Calculated properties

crystal, symmetry, method, computed bandgap energy [eV]
Sn₄Ti₃Sc₂, "P2₁/c, monoclinic", DFT-r2SCAN, 0.00